Computed values

compound  case  method  remark  reaction energy for filling the oxygen vacancy with ½N₂ (charge state 0 → -1, Fermi level at the CBM, negative if favorable) [eV]  reaction energy for filling the oxygen vacancy with ½N₂ (charge state +2 → -1, Fermi level at the CBM, negative if favorable) [eV]
nitrogen substituting for oxygen in amorphous InGaZnO₄  parent site O, CN = 3: Ga (1.89 Å), Zn (1.95 Å), In (2.12 Å)  DD-PBE0  a learned potential made the glass; not checked against measurements, and a related check on crystals missed; one site in one model  -0.62  -1.47